Crystal; Method; Electron effective mass [m₀]
ferroelectric orthorhombic HfO2; TPSS; 1.80